Computed values

According to PET-OMat-S (machine-learned potential), La3Al4Ge2 [C2/m, #12] has a lowest ω_opt(Γ) (< 0 if imaginary) of 57.24 1/cm.
At the HSE06 level, SrScCuTe3 [P2_1/m, #11] shows a minimum nearest-neighbour distance of 2.679 Å.
At the r²SCAN level, the point defect In_{Ga}⁰ in NaIn2GaF6 [Fm-3m, #225] (40-atom cell) shows a mean outward displacement of first-shell atoms from the defect site of 0.156 Å and a largest atomic shift in the host crystal of 0.156 Å.
According to GGA-PBEsol, the point defect Co_{Cu} in FeCu2Al4 [I4/mmm, #139] (10% Co) has a density of states within about 0.4 eV of the Fermi energy of 0.504 states/eV per atom.
At the r²SCAN level, Mn substituting for Mg in MgZr3Ti2 [P4/mmm] (1 in 4) shows a ΔE_sub of 0.48 eV.
At the r²SCAN level, the point defect Cl_{S} (site 2 of 2) in Sc4CS3 [I4/mmm, #139] (1 in 12) shows a lattice parameter a of 5.094 Å, a unit-cell edge length c of 10.26 Å, a mean distance between the dopant and its 6 nearest neighbours of 2.654 Å and a change in average atomic volume of 0.108 %.
At the HISS level, the (10-10) surface of Ba2Ag3In6 [P-62m] (22.3 Å film) shows an electron work function of 3.06 eV.
At the GGA-PBEsol level, a (10-10)-oriented Ti2GaC MAX phase surface (13.2 Å film) shows an E_surf of 2.83 J m⁻².
According to GGA-PBEsol, CaV2O6 [C2/c, #15] has a formation energy from the elements of -2.65 eV per atom. As measured, CaV2O6 (C2/m) has a formation enthalpy of -2329.3 kJ/mol (single crystal, 298 K).
According to r²SCAN, a (100)-oriented Zr5Cu2Al surface [I4/mmm, #139] (4.3 Å film) has an electron work function of 3.51 eV.
At the PET-OMat-S (machine-learned potential) level, the point defect N_{i}⁰ in Sc3InAl2N6 [Pmmm, #47] (48-atom cell, from the pure elements) shows a formation enthalpy of 2.27 eV.
According to GGA-PBEsol, the point defect V_{Al}⁰ (next to 1 As and 3 P) in In2AlP2As [Cm, #8] (36-atom cell) has a calculated max. energy gap near EF of 0.385 eV and a calculated occupied-unoccupied gap of 0.000 eV.
According to MACE-MPA-0+D3(BJ) (machine-learned potential), a (110)-oriented BaSrSi surface [F-43m, #216] (5.5 Å film) has an E_surf of 0.55 J m⁻².
At the r²SCAN level, the point defect Zn_{Cu}⁰ (5-fold site) in La3Cu4Zn7 [C2/m, #12] (28-atom cell) shows a mean outward displacement of first-shell atoms from the defect site of 0.022 Å and a largest atomic shift in the host crystal of 0.053 Å.
At the MACE-MPA-0 (machine-learned potential) level, Ga substituting for Sb in ZrPd2Sb [P63/mmc] (1 in 8) shows a ΔE_sub of -0.31 eV.
At the LDA level, an atomically thin sheet of C3N2H4I [C2/m, #12] (2 layers) shows a cleaving energy of 0.27 J m⁻².
According to HSE06, the point defect As_{i}⁰ in SrRh6SiAs3 [P-6m2, #187] (33-atom cell, from the pure elements) (remark: doubtful: it includes the strain energy of another functional's geometry) has a formation enthalpy of 4.10 eV.
At the r²SCAN level, the (100) surface of WMoC [Pca21] (6.0 Å film) shows an E_surf of 3.17 J m⁻².
According to PBEsol+SOC, the (110) surface of CoPtCu2 [P4mm] (3.8 Å film) has an electron work function of 5.14 eV.
At the GGA-PBEsol level, Nb substituting for W (site 5 of 5) in W5MoN6 [P3m1] (1 in 20) shows a density of states within about 0.4 eV of the Fermi energy of 0.658 states/eV per atom.
According to r²SCAN, the point defect Ge_{Al}⁰ in Y3PtAl3Ge2 [P-62m, #189] (27-atom cell) has a density of states within about 0.4 eV of the Fermi energy of 0.370 states/eV per atom.
At the r²SCAN+rVV10 level, the point defect Fe_{Ni} (next to 1 Ge and 11 Ni) in Ni8Ge [I4/mmm, #139] (1 in 24) shows a density of states within about 0.4 eV of the Fermi energy of 0.993 states/eV per atom, a degree of spin polarisation around EF of -56.87 %, a total spin magnetic moment of the cell of 14.13 μB and a maximum local spin moment of 3.100 μB.
According to r²SCAN, a (001)-oriented CaCo4In6 surface [I-42m, #121] (14.3 Å film) has a net spin moment of 0.59 μ_B/atom.
According to vdW-DF2, a (110)-oriented Zr4TiN5 surface [I4/m, #87] (20.1 Å film) (remark: doubtful: it includes the strain energy of another functional's geometry) has an E_surf of 1.87 J m⁻².